Calculated properties

Calculations on the band of the Hf-N stretch of N bonded to two C and Hf (mixed with the rock of CH3 bonded to N; symmetric N-C stretch of CH3 bonded to N; 2 modes per cell) at the reacting site after the step Si-H* + HfCp(NMe2)3 → Si-Hf(C5H5)(NMe2)2* + HNMe2 on H-terminated Si(100)-(2×1) (one H per dimer atom) (1.2 nm² per periodic cell) with rev-vdW-DF2 (remark: the product may have lower forms) yield a mean length of the stretching bonds of 2.027 Å. With rev-vdW-DF2 on r2SCAN+rVV10 geometries, we obtain for the reaction P=O + HCl → P(Cl)-OH of one molecule with one P=O bond in B- and P-doped silica glass with B:P:Si = 3:2:14 (simulated as Si28B6P4O75) (at one 1.45 Å P=O bond chosen for both a low-energy transition state and a low-energy product, with the attacked P bonded to 4 O and the double-bonded O bonded to 1 P) (remark: barely checked against measurements; the glass is a bond-switching model; probably about 0.2 eV too low, to judge by coupled cluster on molecules) a transition-state energy (relative to the free gas and the empty glass) of 0.55 eV and an activation barrier (from the molecule's lowest state beside the bond) of 1.05 eV. Calculations on monoclinic (P21/c) ZrO2 with La on 6.25% of the cation sites and Cl on 3.12% of the anion sites (stress-free, one quasi-random Zr30La2O62Cl2 cell) with r2SCAN+rVV10 yield a monoclinic angle of 98.4 degrees and a volume per cation site of 35.97 Å³. With r2SCAN on HSE06 geometries, we obtain for the Ge–S complex (Ge_Al–S_N) in AlN (charge +1, spin 1/2, about Cs symmetry, nucleus: N with 3 Al at 1.89 to 1.91 Å and 1 Ge at 1.91 Å, 1.91 Å from the atom with the most spin) (remark: this charge is never the stable one) a quadrupole coupling eQVzz/h of ¹⁴N of 1.75 MHz and a net spin on the atom (in its Voronoi cell) of 0.098 electrons. Calculations on an O atom (bonded to 3 Ga at 1.89 to 1.94 Å) in amorphous In-Ga oxide (In:Ga = 1:5) (defect-free, quenched sample 4) with HSE06 on r2SCAN geometries (remark: such values missed their lab check; a learned potential made the glass) yield a quadrupole coupling C_Q of ¹⁷O of 5.06 MHz. Calculations on a Si dangling bond (backed by three O) near the interface of SiO2 on Si0.75Ge0.25(110) strained to Si (4.3 Å into the amorphous SiO2 from interface 2, total charge 0, reaction: Si• + H2S → Si-SH + H) with HSE06 + transition-state theory with a kT/h prefactor (remark: one path at one site in one model; the bonds that change differ from those named; only one step of a longer route, starting from an intermediate; not checked against measurements) yield a log10 of the zero-point-corrected reverse rate per second (at 125 °C) of 6.3 and a log10 of the zero-point-corrected reverse rate per second (at 400 °C) of 9.2. Calculations on the reaction 23 Mo2N(s) + Mo(C6H6)2(g) → 12 Mo2C(s) + 23 MoN(s) + 6 H2(g) with RPBE//rev-vdW-DF2 (remark: this method missed its lab check, putting depositions too far uphill) yield an electronic reaction energy of -5.27 eV, a reaction free energy with each gas at 1 bar (200 °C) of -8.13 eV, a reaction free energy with each gas at 1 bar (300 °C) of -8.43 eV and a reaction free energy with each gas at 1 bar (400 °C) of -8.72 eV. Calculations on one NH3 molecule in amorphous SiOₓ with x = 1.75 (modelled as Si40O70) (at one cell's bottleneck, in a ring of 10 Si and 9 O atoms, centred 1.86 Å from the nearest atom of the undisturbed glass, closest contact H to O 2.09 Å) with transition-state theory on r2SCAN+rVV10 (remark: not checked against measurements; the glass is a bond-switching model; may hold only below about 10^3 Pa; a lower path may be missing; uncertain by an order of magnitude or more; a real film may be far more permeable) yield a log10 of the permeability in mol/(m s Pa) (that cell's, dilute gas, 25 °C) of -25.8. With r2SCAN, we obtain for a Zn atom (with a share of the trapped electrons; neighbours O at 1.95, 2.04 and 2.06 Å; nearest metal Zn at 2.46 Å; 1.81 Å from the defect) at an O vacancy (charge 0; the missing O was bonded to 4 Zn; nearest metals Zn at 1.7 Å, Zn at 1.7 Å, Zn at 1.8 Å, Zn at 2.4 Å and Zn at 3.2 Å) in amorphous oxide of In and Zn in the atomic ratio 1:5 (remark: not checked against measurements; a learned potential made the glass; with the core hole its sign may differ) an initial-state Zn 1s binding-energy shift (relative to its element's mean in the defect-free film) of 0.96 eV and an initial-state Zn 1s binding-energy shift (relative to the same atom without the defect) of 0.70 eV. Calculations on a parallel heterobilayer of MgCl2 on PtSe2 in the AbC CaB stacking (stacking sequence read from the bottom up, capital letters denote anions, lattice-matched by strain) with rev-vdW-DF2 (remark: not checked against measurements; sensitive to the choice of valence shells) yield an energy relative to AbC AbC stacking of 52.77 meV per unit cell and an interlayer spacing between the facing atomic planes of 3.746 Å. With binary-encounter-Bethe (BEB) theory on G0W0 levels//ωB97X-D3(BJ), we obtain for gaseous Nb(NtBu)(OH) (name: (tert-butylimido)(hydroxo)niobium) (remark: not checked against measurements; a ground state's spin is unsure) a peak total electron-impact ionization cross section of 22.7 Å² and an electron energy at the peak of the ionization cross section of 71 eV. Calculations on a Ga atom (bonded to 3 O at 1.85 to 1.92 Å and 1 In at 2.77 Å; 1.5 Å from the defect's centre; 6.8 Å into the amorphous InGaZnO4 from the interface) at an O vacancy (charge 0; 6.3 Å into the amorphous InGaZnO4 from the interface) in a stack of all-amorphous HfO2-on-InGaZnO4 stack with HSE06 (remark: one small model of the interface; includes a wider rearrangement of the stack) yield an intrinsic-atomic-orbital (IAO) charge of Ga (ground state) of 0.69 e.